At the r²SCAN level, interstitial O near the interface of amorphous HfO2 on amorphous In3GaZn2O8 (5.1 Å into the amorphous HfO2 from interface 1, bonded to 3 Hf + 1 O at charge +2, bonded to 3 Hf at charge -2, Fermi level at the VBM of amorphous In3GaZn2O8, against O2 molecules) (remark: one site in one model; includes a wider rearrangement of the stack; the defect moves or rebonds away from this site; not checked against measurements) shows a formation energy (q = -2) of 1.04 eV.

According to optB88-vdW//rev-vdW-DF2, Co(CH3C(O)CC(CH3)O) adsorbed on Co/Si-terminated CoSi2(110) (remark: the same calculation in rev-vdW-DF2 missed its lab check) has a formation energy taking Co(s), CH$_{4}$(g), H$_{2}$O(g) and H$_{2}$(g) as the reference states of 3.30 eV.